Simulation summary

An O atom (neighbours Ga at 1.83 Å (which has 3 O), Ga at 2.10 Å (6 O), In at 2.17 Å (4 O), In at 2.36 Å (6 O); 3.2 Å from the defect) at an O vacancy (charge +1; the missing O was bonded to 1 In, 2 Ga and 1 Zn; nearest metals In at 2.0 Å, Ga at 2.0 Å, Zn at 2.5 Å, Ga at 2.5 Å and Ga at 3.5 Å) in amorphous In-Ga-Zn-O (In:Ga:Zn = 3:2:1) was studied in r2SCAN meta-GGA (remark: not checked against measurements; a learned potential made the glass; this form is never the stable one in HSE06), where its one-third of the trace of the ¹⁷O hyperfine tensor equals -31.5 MHz, its smallest-magnitude ¹⁷O A-tensor principal component equals -18.4 MHz, its ¹⁷O hyperfine principal value (intermediate in magnitude) equals -18.8 MHz and its ¹⁷O hyperfine coupling A_zz (largest-magnitude principal value) equals -57.2 MHz.

I-doped W(110) (one substitutional dopant, site 2.2 Å below the surface) was studied in r2SCAN+rVV10 on rescaled rev-vdW-DF2 geometries (remark: the same calculation in rev-vdW-DF2 missed its lab check on pure metals), where its substitutional formation energy E_f (μ_I from gaseous HI minus 1/2 H2, μ_W from bulk solid W) equals 5.42 eV and its E_seg (vs. equivalent site 4.4 Å deep, negative when this site is preferred) equals 0.22 eV.

interstitial fluorine in low-density amorphous InGaZnO4 (4.75 g/cm³) (at a site where it rests at charge -1 as a fluoride ion, with F bonded to In at 2.16 Å, In at 2.24 Å, Fermi level at the conduction band minimum, against ½F2) was studied in HSE06 (relaxed in HSE06) (remark: a learned potential made the glass; not checked against measurements; one site in one model), where its energy of formation for charge state -1 equals -3.37 eV.

Within RPBE on r2SCAN geometries, Zr solute atom at an Re lattice site near the I2 SF on (0001) of rhenium in P63/mmc (remark: not checked against measurements) is found to have a ΔE_seg (site adjacent to the fault plane, nearest position, negative = segregation favored) of -0.663 eV.